Calculated properties

Q: What does r²SCAN+D3(BJ) give for HfZrH4S4 [C2/m]?
A: The compression modulus is 19 GPa.

Task: estimate the PET-OMat-S (machine-learned potential) result for TiIr2Ga [I4/mmm].
Answer: compression modulus 226 GPa

Q: What does PET-OMAD-S (machine-learned potential) give for Pt9Ag5Au [Cm]?
A: The compression modulus is 200 GPa.

Task: estimate the DFT-PBEsol result for CaCu2GaGe [Imm2].
Answer: compression modulus 84 GPa

Q: What does DFT-PBEsol give for Ti3Ir2Pd [P4/mmm]?
A: The compression modulus is 216 GPa.

Task: estimate the DFT-PBEsol result for Mg4VN4 [P-43m].
Answer: compression modulus 133 GPa

Task: estimate the SevenNet-0 (machine-learned potential) result for CaZn2TeO6 [R3].
Answer: compression modulus 125 GPa

Task: estimate the DFT (LDA) result for Al6NAsSb4 [C2].
Answer: compression modulus 70 GPa